Calculated properties

[GGA-PBEsol] Cl substituting for Al at the Σ5 (310)[001] symmetric tilt grain boundary in CsCl-type RuAl, 1.18 solute atoms per nm² (remark: not checked against measurements): E_seg at the most stable site vs. the same site type in bulk RuAl (negative if bound) = -1.82 eV